{"compound": "AsH2InO5", "space_group": "P-1", "system": "Cd-on-In substitution, 1 in 4", "method": "r2SCAN", "lattice parameter a [Å]": 5.546, "cell parameter along the b axis [Å]": 5.702, "unit cell dimension c [Å]": 6.826, "avg. dopant–NN distance (6 neighbors) [Å]": 2.276, "relative change in volume per atom [%]": 1.234}
{"compound": "CuPt7", "space_group": "Fm-3m", "system": "Ni-on-Cu substitution, 1 in 4", "method": "r2SCAN", "density of states within about 0.4 eV of the Fermi energy [states/eV per atom]": 1.161, "spin polarization near EF [%]": -10.56, "largest on-site spin moment [Bohr magnetons]": 1.192}
{"compound": "La2Pd5Zn2", "space_group": "P4/mmm", "system": "neutral Zn interstitial, 36-atom cell, from the pure elements", "method": "r2SCAN", "E_form [eV]": 1.05}
{"compound": "Ag6Pt5", "space_group": "Cm", "system": "Pd-on-Pt substitution (next to 8 Ag and 4 Pt), 1 in 15", "method": "HSE06", "density of states within about 0.4 eV of the Fermi energy [states/eV per atom]": 0.351}
{"compound": "La2SnSe", "system": "(010) film, about 12 Å thick (on the ordered crystal's own axes)", "method": "PBEsol", "work function Φ [eV]": 2.94}
{"compound": "TiRhAl5", "space_group": "P4/mmm", "system": "neutral Rh vacancy, 28-atom cell, from the pure elements", "method": "PBEsol", "E_form [eV]": 3.00}
{"compound": "CaO4Sc2", "space_group": "Cmcm", "system": "Cd-on-Ca substitution, 1 in 6", "method": "PBEsol", "ΔE_sub [eV]": 4.35}
{"compound": "MgCd2Se3", "space_group": "P-3m1", "system": "(10-10) surface, 13.7 Å film", "method": "HSEsol", "computed smallest direct gap [eV]": 1.386}
{"compound": "Ta5Pd", "space_group": "P4/mmm", "system": "(101) surface, 12.4 Å film", "method": "r2SCAN+rVV10", "density of states within about 0.2 eV of the Fermi energy [states/eV per atom]": 0.846}
{"compound": "AuCa2Sr2", "space_group": "C2/m", "system": "neutral Ca-site vacancy (site 2 of 2), 30-atom cell", "method": "optB88-vdW", "remark": "doubtful: a label or description may not fit the structure that was computed", "density of states within about 0.4 eV of the Fermi energy [states/eV per atom]": 0.945}
{"compound": "BaSrCo4P8", "space_group": "P4/mmm", "method": "r2SCAN", "computed E_gap [eV]": 0.00}
{"compound": "AlPbPd", "space_group": "F-43m", "method": "PBEsol", "atomic volume [A^3/atom]": 20.8}
{"compound": "B2PSb", "space_group": "R3m", "system": "(11-20) surface, 8.6 Å film", "method": "r2SCAN", "CBM depth below vacuum [eV]": 4.69}
{"compound": "Ir5ScTi4", "space_group": "P4/mmm", "system": "(101) facet, 8.7 Å film", "method": "PET-OMAD-S (machine-learned potential)", "surface energy σ [J m⁻²]": 2.54}
{"compound": "FeP4", "system": "(110) film, about 9 Å thick", "method": "PBEsol", "ionization energy [eV]": 5.33}
{"compound": "Ti6Ga2As", "space_group": "P-62m", "system": "(10-10) surface, 12.1 Å film", "method": "r2SCAN", "work function Φ [eV]": 4.09}
{"compound": "Au4RhY5", "space_group": "P4/mmm", "system": "(110) facet, 10.0 Å film", "method": "vdW-DF", "work function Φ [eV]": 2.71}
{"compound": "V3CoNi2", "space_group": "P4/mmm", "method": "HSE06", "computed E_gap [eV]": 0.00}
{"compound": "Pb3S2Se3Sn2", "space_group": "R3m", "system": "(11-20) facet, 4.2 Å film", "method": "HSE06", "computed smallest direct gap [eV]": 1.945}
{"compound": "AlHf2", "space_group": "I4/mcm", "system": "(100) facet, 16.9 Å film", "method": "r2SCAN", "work function Φ [eV]": 3.25}
{"compound": "HfIn2", "space_group": "Cmmm", "system": "(010) facet, 6.7 Å film", "method": "HSE06", "remark": "doubtful: it includes the strain energy of another functional's geometry", "surface energy σ [J m⁻²]": 1.25}
{"compound": "Mg3IrCu2", "space_group": "P-3m1", "method": "r2SCAN", "ΔHf [eV/atom]": -0.19}
{"compound": "ZrMo3S5Te3", "space_group": "P3m1", "system": "P substituting for S (site 4 of 5), 1 in 20", "method": "HSEsol", "remark": "doubtful: the run may have ended in a false, metastable or unconverged electronic or spin state", "M_tot per cell [Bohr magnetons]": 0.725, "largest on-site spin moment [Bohr magnetons]": 0.168}
{"compound": "Al2CoNi2", "system": "thin film exposing the (001) face, about 7 Å thick (on the ordered crystal's own axes), with Ag for the outermost Ni", "method": "r2SCAN", "magnetic moment per atom [μ_B/atom]": 0.07}
{"compound": "V2CrB6", "space_group": "P6/mmm", "method": "SevenNet-0 (machine-learned potential)", "ΔHf [eV/atom]": -0.64}
{"compound": "Au2IrMg3", "space_group": "P4/mmm", "method": "r2SCAN+SOC", "density of states within about 0.2 eV of the Fermi energy [states/eV per atom]": 0.279}
{"compound": "H3Lu", "space_group": "P-3c1", "system": "Ca-on-Lu substitution, 1 in 6", "method": "PET-MAD-S 1.6 (machine-learned potential)", "ΔE_sub [eV]": 1.13}
{"compound": "RuSc2Zn4", "space_group": "P4/nmm", "system": "(100) facet, 6.7 Å film", "method": "HSE06", "computed E_gap [eV]": 0.00}
{"compound": "ClCrS", "space_group": "P3m1", "system": "nanosheet, 2 layers", "method": "rVV10", "magnetic moment per atom [μ_B/atom]": 1.00}
{"compound": "Mg3Se2Te", "space_group": "Cc", "method": "r2SCAN", "electron band mass [m₀]": 0.21}
{"compound": "Al6CoNi3Ru2", "space_group": "P3m1", "system": "neutral antisite Al on the Ni sublattice (site 1 of 3), 36-atom cell", "method": "rev-vdW-DF2", "density of states within about 0.4 eV of the Fermi energy [states/eV per atom]": 0.409}
{"compound": "cubic Laves phase Cr2Nb", "system": "In-on-Cr substitution, 1 in 16", "method": "r2SCAN", "ΔE_sub [eV]": 0.77}